Simulation summary

- (100) InLaO surface [P4/nmm], top layer a half-occupied layer of InLaO, then InLaO: r²SCAN work function 2.7 eV
- PrLiO<sub>2</sub> [P2<sub>1</sub>/c], Fe dopant on a Li site (FeLi): r2SCAN with HSE06 band edges (remark: further charges may be stable; 4f levels left out) transition level above valence band (0/-1) 4.26 eV, transition level below conduction band (0/-1) 0.70 eV
- (100) C<sub>13</sub>H<sub>14</sub>Cl<sub>2</sub>N<sub>2</sub>Zn surface [P2<sub>1</sub>/m], top layer Cl (out of C<sub>2</sub>Cl), then Cl, ZnH<sub>2</sub>, 2 H, C<sub>2</sub>H<sub>2</sub>, N<sub>2</sub>H<sub>2</sub>, 2 C (out of C<sub>2</sub>Cl) and 2 H: r2SCAN+rVV10 outer atoms move out from slab middle (Cl) 0.06 Å
- BaCaO4 [No. 2], (1-10) surface plane, top layer O, then BaCaO2, from the bulk band edges: HSE06 ionization energy 4.7 eV
- kawazulite (Bi<sub>2</sub>Te<sub>2</sub>Se), F dopant on a Te site (FTe), in the growth limit that most favours this defect: r2SCAN+rVV10 with HSE06 band edges formation energy with Fermi level at valence band top (charge +1) 0.39 eV, formation energy with Fermi level at valence band top (charge 0) 1.10 eV
- P2O5 [Fdd2]: r²SCAN energy above hull 7 meV/atom, cohesive energy 5.11 eV/atom, density 2.66 g/cm³; vs experimental value: density 2.72 g/cm³ (O-form, orthorhombic); P4O10 (phase not stated): cohesive energy 6734.3 kJ/mol (enthalpy of atomisation at 298.15 K)
- hexagonal RbMgF3 [P63/mmc], S on F's site, site 12k at 0.17 0.33 0.58: HSE06 (remark: further charges may be stable) transition level above valence band (0/-1) 5.16 eV, transition level below conduction band (0/-1) 4.14 eV
- InGa3As4 [P-43m], In vacancy: r2SCAN+rVV10 with HSE06 band edges (remark: further charges may be stable) transition level above valence band (+1/-1) 0.24 eV, transition level below conduction band (+1/-1) 0.76 eV, transition level above valence band (-1/-2) 0.44 eV, transition level below conduction band (-1/-2) 0.56 eV, transition level above valence band (-2/-3) 0.61 eV, transition level below conduction band (-2/-3) 0.38 eV
- zinc-blende InAs [F-43m], Hf dopant on an In site (HfIn): r2SCAN+rVV10 with HSE06 band edges (remark: further charges may be stable) transition level above valence band (+1/0) 0.42 eV, transition level below conduction band (+1/0) 0.00 eV
- SiGe, Co migration by the interstitial mechanism, ordered zinc-blende, charge +1, unpaired electrons: 2: HSE06 migration barrier (in all three dimensions) 0.76 eV
- trirutile Ta<sub>2</sub>ZnO<sub>6</sub>: r2SCAN with HSE06 band edges p type limit above valence band 2.02 eV, n type limit below conduction band 0.67 eV
- (010) TaInZn<sub>2</sub>N<sub>4</sub> surface [Pmn2<sub>1</sub>], top layer Zn<sub>2</sub>N<sub>2</sub>, then InTaN: r²SCAN surface energy 0.9 J/m2